crystal & case & method & remark & length of the new Cl-Ge bond in the product [Å] & length of the new Si-Ge bond in the product [Å] \\
\hline
(001)-(2×1) surface of Ge, clean away from the reaction site & reaction SiCl3* → SiCl2* + Cl* (decomposition of an adsorbed fragment; the group's Cl moves to a surface Ge atom that is two bonds from its site, and its Si atom bonds to a surface Ge atom that is two bonds from its site) at the two atoms of one dimer (Ge-SiCl3 and Ge-Cl), 2.56 nm² cell & r²SCAN+rVV10 & a state with two lone dangling bonds may have a lower, spin-polarized form & 2.19 & 2.46 \\